Calculated properties

When Ag_i in monoclinic HfO2 (net magnetization 0 μB (q = +3), 1 μB (q = +2)) is calculated with DFT-r2SCAN, the ΔQ (+3/+2) is 2.02 amu^½ Å and the largest single-atom relaxation between charge states +3 and +2 is 0.12 angstrom.